First-principles data

- I41/amd HfSiO4(110) grown on C2/c PrNbO4(010): r2SCAN+rVV10 with HSE06 band edges (remark: 4f levels left out) VBM of HfSiO4 relative to PrNbO4 -0.123 eV, CBM of HfSiO4 relative to PrNbO4 1.93 eV
- Fm-3m CdF2(111) grown on P63mc ZnO(0001)A: r2SCAN+rVV10 with HSE06 band edges VBM of CdF2 relative to ZnO -2.16 eV, CBM of CdF2 relative to ZnO 0.539 eV